Simulation summary

formula & symmetry & system & theory & computed band gap [eV] \\
\hline
Cd$_3$Hg$_2$Te$_6$Zn & #156 & (0001)-plane biaxial strain: +2.4%, cell clamped out of plane & HSE06 & 0.6 \\